According to r²SCAN, a H interstitial (Hᵢ) in quartz (silicon dioxide) (P3₂21) (charge -1, C1 symmetry, local vibrational mode: the 2nd highest of 3, a bend or wag of H across its bond to Si) (remark: may lie within the host's longitudinal optical band) has a harmonic wavenumber of 1290 cm-1 and a harmonic wavenumber (¹⁸O in place of ¹⁶O at a nearby O) of 1280 cm-1.
At the r²SCAN level, the Se-H pair (Se(Si)–Hᵢ) in c-elemental silicon (charge +1, C3v symmetry, local vibrational mode: the 2nd highest of 2, a bend or wag of H across its bond to Si, 2-fold degenerate) shows a harmonic wavenumber of 795 cm-1, a harmonic wavenumber (64-site cell, one k-point) of 804 cm-1 and a harmonic wavenumber (D in place of the defect's H) of 569 cm-1.
At the GGA-PBEsol level, the band of the N-H stretch of hydrogen-bonded NH2 bonded to two Si (the lower in wavenumber of 2 such; one mode per cell) at the reacting site before the step N-MoF5* + N2H4 → N-MoF4(NHNH2)* + HF (earlier: MoF6 binds at N-H and loses F as HF; one surface proton had also moved) on β-phase Si₃N₄ (0001) surface with areal densities of 6.0 NH₂/nm² and 6.0 NH/nm² (1.5 nm² cell) (remark: such values missed their lab check in r2SCAN+rVV10) shows a harmonic wavenumber of 2591 cm-1.
At the HSE06 at r2SCAN's lattice level, the vacancy-H pair (V(As)–Hᵢ) in zinc-blende aluminium arsenide (charge -2, Cs symmetry, local vibrational mode: the highest of 4, mainly a stretch of Al-H) (remark: rough, as the stretch pulls hard on its neighbours) shows a harmonic wavenumber (64-site cell, one k-point) of 1853 cm-1.
According to r²SCAN, Sc on Zr's site next to interstitial H in monoclinic ZrO2 (P21/c) (charge 0, C1 symmetry, local vibrational mode: the 3rd highest of 3, a bend or wag of H across its bond to O) (remark: may lie within the host's longitudinal optical band) has a harmonic wavenumber of 826 cm-1 and a harmonic wavenumber (¹⁸O in place of ¹⁶O at an O 0.98 Å from the defect's H) of 824 cm-1.
At the PBEsol at r2SCAN's lattice level, the C-H pair (C(Si)–Hᵢ) in 4H-carborundum (4H polytype, charge 0, Cs symmetry, local vibrational mode: the 3rd highest of 5, a bend or wag of H across its bond to C) shows a harmonic wavenumber of 973 cm-1.
At the PBEsol at r2SCAN's lattice level, the Si-O pair (Si(Hf)–Oᵢ) in monoclinic hafnium dioxide (P2₁/c) (charge 0, at a 4-fold site of O, C1 symmetry, local vibrational mode: the 2nd highest of 2, mainly a stretch of O-Si) (remark: its lab check passed, but had no case like this; may lie within the host's longitudinal optical band) shows a harmonic wavenumber of 807 cm-1.
At the PBEsol at r2SCAN's lattice level, Be on Ga's site next to interstitial H in wurtzite GaN (P63mc) (charge 0, C3v symmetry, local vibrational mode: the 3rd highest of 5, in a phonon gap) (remark: its lab check passed, but had no case like this) shows a harmonic wavenumber of 509 cm-1.
According to HSE06 at r2SCAN's lattice, the Hf-N pair (Hf(Al)–Nᵢ) in w-aluminium nitride (charge -2, Cs symmetry, local vibrational mode: the 2nd highest of 3, mostly of atoms other than the defect's N) has a harmonic wavenumber (72-site cell, one k-point) of 1028 cm-1.
At the ωB97X-D3(BJ) level, gaseous CI3 (name: triiodomethyl radical) shows a harmonic wavenumber (mode 1 of 6 in ascending order) of 86 cm-1, a harmonic wavenumber (mode 2 of 6 in ascending order) of 109 cm-1, a harmonic wavenumber (mode 3 of 6 in ascending order) of 109 cm-1, a harmonic wavenumber (mode 4 of 6 in ascending order) of 215 cm-1, a harmonic wavenumber (mode 5 of 6 in ascending order) of 783 cm-1 and a harmonic wavenumber (mode 6 of 6 in ascending order) of 783 cm-1.
According to ωB97X-D3(BJ), gaseous WClBr⁺ (quartet, cation of: bromochlorotungsten) has a harmonic wavenumber (mode 1 of 3 in ascending order) of 59 cm-1, a harmonic wavenumber (mode 2 of 3 in ascending order) of 328 cm-1 and a harmonic wavenumber (mode 3 of 3 in ascending order) of 477 cm-1.
According to HSE06 at r2SCAN's lattice, a vacancy of O next to interstitial H in alpha-Al2O3 (R-3c) (charge -3, C1 symmetry, local vibrational mode: the highest of 3) has a harmonic wavenumber of 1956 cm-1.
According to HSE06 at r2SCAN's lattice, the Ga-O pair (Ga(Zn)–Oᵢ) in monoclinic InGaZnO₄ (indium gallium zinc oxide) (P2/m) (Ga and Zn ordered in rows, charge -1, C1 symmetry, local vibrational mode: the only one found about its light atoms) (remark: its lab check passed, but had no case like this; further local modes may be missing) has a harmonic wavenumber of 923 cm-1.
At the ωB97X-D3(BJ) level, gaseous Ti(O)H2⁺ (doublet, rearranged, cation of: dihydridooxotitanium) shows a harmonic wavenumber (mode 1 of 6 in ascending order) of 318 cm-1, a harmonic wavenumber (mode 2 of 6 in ascending order) of 407 cm-1, a harmonic wavenumber (mode 3 of 6 in ascending order) of 423 cm-1, a harmonic wavenumber (mode 4 of 6 in ascending order) of 925 cm-1, a harmonic wavenumber (mode 5 of 6 in ascending order) of 1857 cm-1 and a harmonic wavenumber (mode 6 of 6 in ascending order) of 3858 cm-1.
At the r2SCAN+rVV10 level, a gain peak (mostly the symmetric Si-H stretch of SiH3 bonded to Ge) in the infrared difference spectrum (after less before, reacting groups only, field normal to the surface, 20 cm-1 line width) of the step Si2H6(g) → SiH3* + SiH3* (at the two atoms of one dimer (bare Ge and bare Ge)) on otherwise H-terminated Ge(001)-2×1 (2.6 nm² cell) (remark: the product may have lower forms) shows a harmonic wavenumber of 2199 cm-1.
According to r2SCAN+rVV10, the band of the O-H stretch of OH bonded to Ga (4 modes per cell) on hydroxylated β-Ga2O3(010), with 5.8 terminal OH and 5.8 bridging OH per nm² (1.4 nm² cell) (remark: such values missed their lab check in r2SCAN+rVV10; noisy force constants) has a harmonic wavenumber (intensity-weighted mean) of 3800 cm-1, an anharmonic wavenumber (Morse estimate) of 3612 cm-1 and a harmonic wavenumber with D in place of H of 2766 cm-1.